compound	symmetry	system	theory	remark	result	observed
ordered Sr0.2Ca0.8O	C2/m	-0.8% biaxial strain parallel to (001)	r²SCAN	-	static dielectric constant 15.0	-
Sc2MnFeAu8	I4/mmm	-	r²SCAN	-	electronic DOS in a window of about ±0.4 eV centered on the Fermi energy 0.396 states/eV per atom; degree of spin polarisation around E_F -13.93 %; largest local spin magnetic moment μ_spin 4.347 μB	-
Ba3MoO6	C2/m	+1.5% biaxial strain parallel to (001)	SevenNet-l3i5 (machine-learned potential)	-	volume 17.9 Å^3/atom	-
BaRh2GaAs	I4mm	-	PBEsol	-	stiffness matrix element C33 68.23 GPa; stiffness matrix element C44 49.92 GPa; ν_VRH 0.243; longitudinal wave velocity of the polycrystalline aggregate 4.065 km s⁻¹; aggregate shear-wave velocity V_S 2.368 km s⁻¹; Debye temperature Θ_D from the average sound velocity 286.0 K	-
ZrMoSi	Fmmm	-	r²SCAN	-	electronic DOS in a window of about ±0.2 eV centered on the Fermi energy 0.675 states/eV per atom; directionally averaged bare plasma frequency 3.590 eV; ρ × λ (directional average) 14.87 10⁻¹⁶ Ω m²	-
cubic Laves phase TiCr2	-	+1.5% biaxial strain parallel to (001)	r²SCAN	-	electronic DOS in a window of about ±0.2 eV centered on the Fermi energy 0.490 states/eV per atom; strain energy 5.143 meV atom⁻¹; average in-plane stress (tensile positive) 4.039 GPa	-
ordered In0.875Al0.125	P-6m2	-	HSE06	-	electronic DOS in a window of about ±0.2 eV centered on the Fermi energy 0.389 states/eV per atom	-
K2YbCl4	I4/mmm	-	AM05	-	electron effective mass 0.45 m_e	-
Mg2AlGa3O8	R-3m	+4.5% shear strain between [11-20] and [1-100]	PBEsol	-	lowest zone-center optical phonon frequency (negative if imaginary) 130.8 1/cm; average electronic part of the relative permittivity 3.592; polarization-averaged long-wavelength refractive index 1.895	-
ScPd2Ga2	P-3m1	-	r²SCAN	-	ρλ figure of merit for c-axis transport 9.421 10⁻¹⁶ Ω m²	-
Hf3Au	Pm-3n	-	r²SCAN	-	electronic DOS in a window of about ±0.4 eV centered on the Fermi energy 0.875 states/eV per atom; maximum zone-centre phonon frequency ω_max of the modelled cell 209.9 1/cm	-
NaHSe	P21/m	-	PET-OMAD-S (machine-learned potential)	-	E_f -0.59 eV per atom	NaHSe (phase not stated): formation enthalpy -27.8 kcal/mol (298 K)
ScNi4Au	F-43m	uniaxial strain ε = +3.6% along [111]	PET-MAD-S 1.6 (machine-learned potential)	without LO-TO splitting	maximum zone-center phonon frequency (no LO-TO splitting) 361 1/cm	-
Sc2BiSbSe4Te2	Cm	-	HSE06+D3(BJ)	-	electron effective mass 0.85 m_e	-
LaMg2As2	C2/m	-	r²SCAN	-	density 4.660 g/cm3; average nearest-neighbor distance 2.740 Å; La–neighbour distance averaged over the 6 closest atoms 3.156 Å	-
ordered Mg0.4Cd0.6S	Imm2	-	PET-OMAD-S+D3(BJ) (machine-learned potential)	-	volume 23.1 Å^3/atom	-
YHf2N3	P-3m1	-2% uniaxial strain along [0001]	WC	-	calculated band gap E_g 0.00 eV	-
Sc2NO	R-3m	-	MACE-MPA-0 (machine-learned potential)	-	lowest zone-center optical phonon frequency (negative if imaginary) 196.1 1/cm	-
Ru5Ge	P2/m	uniaxial strain ε = +2% along [010]	PBEsol	doubtful: it relaxed to a cell whose proportions differ from the given one's by over 8%; without LO-TO splitting	maximum zone-center phonon frequency (no LO-TO splitting) 246 1/cm	-
La2NiP2	I4/mmm	+1.5% biaxial strain parallel to (100)	MS2	-	calculated band gap E_g 0.00 eV	-
Pd2Ni	I4/mmm	uniaxial strain ε = +2% along [001]	SevenNet-l3i5 (machine-learned potential)	doubtful: it relaxed to a cell whose proportions differ from the given one's by over 8%	lowest zone-center optical phonon frequency (negative if imaginary) 121.5 1/cm	-
K4AuI2Cl	P2/m	-	HISS	-	calculated smallest direct gap 3.812 eV	-
Cs2H2FCl3	Fmm2	ε = +2.4% along [100], all other strain components zero	PBEsol	-	lowest zone-center optical phonon frequency (negative if imaginary) -25.43 1/cm; average electronic part of the relative permittivity 2.408; polarization-averaged long-wavelength refractive index 1.552	-
Mg2Zn3Se4Te	R3m	-3.6% uniaxial strain along [1-100]	SevenNet-l3i5 (machine-learned potential)	-	volume 25.9 Å^3/atom	-
V2Sn	I4/mmm	+2% biaxial strain parallel to (100), zero out-of-plane strain	HSE06	-	lowest zone-center optical phonon frequency (negative if imaginary) 162.8 1/cm	-
O1-NiO2	-	uniaxial strain ε = -0.8% along [1-100]	r²SCAN+D3(BJ)	-	lowest zone-center optical phonon frequency (negative if imaginary) 532.0 1/cm	-
HfCl2Br2	P2/c	-	r²SCAN+rVV10	-	volume 29.7 Å^3/atom	-
LaRh2Si2N	I4/mmm	+4.5% biaxial strain parallel to (100), zero out-of-plane strain	PBEsol	without LO-TO splitting	maximum zone-center phonon frequency (no LO-TO splitting) 762 1/cm	-
TiPd4	I4/m	-	MACE-MPA-0 (machine-learned potential)	-	stiffness matrix element C44 86.31 GPa; ν_VRH 0.353; longitudinal wave velocity of the polycrystalline aggregate 4.750 km s⁻¹; aggregate shear-wave velocity V_S 2.265 km s⁻¹; Debye temperature Θ_D from the average sound velocity 305.6 K	-
Cl	P21/c	external pressure of 3 GPa	QSGW	-	calculated smallest direct gap 5.486 eV	-
Sc2AlN3	P2/m	-	r²SCAN	-	directionally averaged hole effective mass (harmonic mean) 0.352 m_e; modulus of rigidity (Hill average) 168.8 GPa; modulus of elasticity (Hill average) 404.4 GPa; ν_VRH 0.198; longitudinal wave velocity of the polycrystalline aggregate 10.34 km s⁻¹	-
Ca2Ni	I4/mcm	-	PET-OMat-S (machine-learned potential)	-	stiffness matrix element C44 15.04 GPa; ν_VRH 0.272; longitudinal wave velocity of the polycrystalline aggregate 4.482 km s⁻¹; aggregate shear-wave velocity V_S 2.507 km s⁻¹; Debye temperature Θ_D from the average sound velocity 281.4 K	-